{"formula": "SrCa6Zn8Os(CO3)16", "sg": "R-3, rhombohedral", "xc": "r2SCAN", "density [g/cm³]": 3.92, "energy above competing phases [meV/atom]": 42, "cohesive energy [eV/atom]": 5.54}
{"formula": "silicon dicarbide (SiC2)", "sg": "Pna2_1, orthorhombic", "xc": "r2SCAN", "density [g/cm³]": 3.13, "energy above competing phases [meV/atom]": 432, "cohesive energy [eV/atom]": 6.40}